DFT results

Crystal & Space group & Case & Theory & Remark & Result \\
\hline
amorphous InGaZnO$_{4}$ & - & O atom (bonded to 2 Ga and 1 Zn at 1.83 to 1.95 Å), defect-free, melt-quenched sample 1 & HSE06 on r²SCAN geometries & such values missed their lab check; a learned potential made the glass & C_Q (e²qQ/h) of ¹⁷O 5.11 MHz \\
tungsten & Im-3m & uniaxial strain ε$_{zz}$, z ⊥ (111), ε$_{xx}$ = ε$_{yy}$ = ε$_{xy}$ = 0 & DFT (r2SCAN) & - & σ$_{true}$ (tension, ε = 1.2%) 6.12 GPa; σ$_{true}$ (tension, ε = 3%) 14.0 GPa; σ$_{true}$ (tension, ε = 6%) 24.6 GPa; σ$_{true}$ (tension, ε = 9%) 32.9 GPa; σ$_{true}$ (tension, ε = 12%) 38.6 GPa; σ$_{true}$ (tension, ε = 15%) 43.0 GPa \\
amorphous Si$_{3}$N$_{4}$ film surface with NH$_{2}$ and NH site densities of 4.3 and 4.3 nm⁻², respectively & - & MoO2Cl2 adsorbed on a full inhibitor layer of butylamine (bound by BuNH2 → C4H11N*; 1.7 per nm²), less one molecule per cell,, 1.16 nm² supercell & rev-vdW-DF2//r²SCAN+rVV10 & not checked against measurements; one patch of a glass that a learned potential made; the slab has a lower form & non-dissociative adsorption energy (negative if bound) -1.48 eV \\
amorphous mixed oxide of indium, gallium and zinc in the atomic proportions 2:1:2 & - & O atom (bonded to 1 In, 1 Ga and 2 Zn; 3.39 Å from the defect) at an O vacancy (charge +2; the missing O was bonded to 1 In and 3 Zn; nearest metals Zn at 1.8 Å, Zn at 2.7 Å, In at 3.1 Å, Zn at 3.5 Å and Ga at 3.6 Å) & DFT (r2SCAN) & not checked against measurements; a learned potential made the glass; includes a lasting rearrangement of the glass; without the cell's charged background, about 0.2 eV higher per unit of positive charge; with the core hole its sign may differ & initial-state O 1s core-level shift (CLS) from the mean O binding energy in the defect-free film 0.09 eV; defect-induced initial-state shift in the O 1s binding energy of the same atom -0.17 eV \\
N_O substitution in the TiN(001)/amorphous HfO$_{2}$/TiN(001) sandwich & - & in a-HfO$_{2}$, 8.6 Å from the outermost atomic plane of the electrode at interface 1, coordinated by 3 Hf, 8.6×10¹³ cm⁻² & hybrid DFT (HSE06) & one site in one model & defect charge state q at the Fermi level of the electrode -1 e; electron transfer to the electrode from the defect (QTAIM/Bader), number of electrons -0.43; shortest bond distance from the N atom, to a neighboring Hf 2 Å; Bader charge on N -1.75 e \\
two-atom system of uncharged Ti and Ba in free space & - & lowest-energy state found, with respect to the isolated atoms & scalar-relativistic LDA & not checked against measurements & V(r = 0.3 Å) 7754.8 eV; V(r = 0.35 Å) 5240.6 eV; V(r = 0.4 Å) 3695.0 eV; V(r = 0.45 Å) 2685.0 eV; V(r = 0.5 Å) 1958.7 eV; V(r = 0.6 Å) 1068.1 eV \\
alpha-quartz silica & P3$_{2}$21 & iridium in an interstitial position ($\mathrm{Ir_{i}}$), overall spin moment 1 μB when the defect charge is +2, 2 μB when it is +1, metastable arrangement when it is +1 & HISS & a lower electronic state was found; such values missed their lab check & FWHM at 0 K of the luminescence from electron capture by a centre of charge +2 0.65 eV; FWHM at 0 K of the luminescence from hole capture by a centre of charge +1 0.53 eV \\
gas-phase DEA reaction e⁻ + MoCl → Mo + Cl⁻ & - & - & CCSD(T)//ωB97X-D3(BJ) & not checked against measurements & thermochemical threshold E$_{th}$(0 K) 0.20 eV \\
the gas-phase dissociative ionization e⁻ + Ga(iPr) → Ga⁺ + iPr + 2 e⁻ & - & - & B2GP-PLYP-D3(BJ)//ωB97X-D3(BJ) & not checked against measurements & thermochemical threshold E$_{th}$(0 K) 8.20 eV \\
free-standing HfO$_{2}$ slab (parent phase: polar orthorhombic Pca21, orientation: (101), cation layers: 8) & - & polar axis ∥ c, 1 O removed and 1 NH put in instead at each surface of a 36 Å² cell & one-shot HSE06 on r²SCAN+rVV10 orbitals and geometries & not checked against measurements; includes the effect of the field from its faces' net charge; it may have no barrier to the lower form; only metastable & slab excess energy over the bulk crystal and isolated NH$_{3}$ and H$_{2}$O at 0 K, divided by the combined area of both faces 2.317 J m⁻²; ΔE vs. bulk m-phase (P21/c) and free NH$_{3}$ and H$_{2}$O at 0 K 729.9 meV per cation; ΔE per O → NH substitution vs. the bare slab (NH$_{3}$ in, H$_{2}$O out, negative if favorable) 0.878 eV \\
Li$_{2}$AgSn & F-43m & r²SCAN geometry & HSE06 + Boltzmann transport with a constant relaxation time & the same calculation in r2SCAN missed its lab check on Hall coefficients for a constant mean free path & normal Hall coefficient at 295 K (low field, negative for n-type conduction) 2.13 ×10⁻¹⁰ m³/C \\
SiH$_{3}$SiH⁻ + SiH$_{3}$⁺ ion-pair channel of gas-phase SiH(SiH$_{3}$)$_{2}$ under electron impact & - & - & B2GP-PLYP-D3(BJ)//ωB97X-D3(BJ) & not checked against measurements & thermochemical threshold E$_{th}$(0 K) 9.07 eV \\
copper & Fm-3m & Al randomly substituted for Cu, concentration of 2.9 per 100 host sites & DFT (PBEsol) & - & shortest Al–Al distance 2.70 Å; shortest Al–Cu distance 2.47 Å; shortest Cu–Cu distance 2.48 Å \\
amorphous mixed oxide of indium, gallium and zinc in the atomic proportions 1:1:2 & - & O atom (bonded to 2 In and 2 Zn at 1.92 to 2.22 Å), defect-free, melt-quenched sample 5 & r²SCAN with semicore states & such values missed their lab check; a learned potential made the glass & C_Q (e²qQ/h) of ¹⁷O -2.19 MHz \\
2H-tungsten diselenide & - & vacancy–hydrogen complex ($\mathrm{V_{Se}}$–$\mathrm{H_{i}}$), 2H polytype, at the measured lattice, charge +1, atom: W with 1 H at 2.05 Å and 5 Se at 2.51 to 2.53 Å, 2.0 Å from the defect & r²SCAN ΔSCF & such values missed their lab check, which had only other elements; less sure, as charge may have moved towards the hole & W 4f XPS chemical shift relative to the defect-free host 0.59 eV; ΔE$_{B}$(W 4f) due to final-state effects (vs. the pristine host) -0.04 eV \\
the reaction SiFCH3* → CH3* + SiF* on Si-terminated Mo3Si(110) & - & - & r²SCAN+rVV10//rev-vdW-DF2 & not checked against measurements & reaction energy with each species adsorbed separately 0.15 eV \\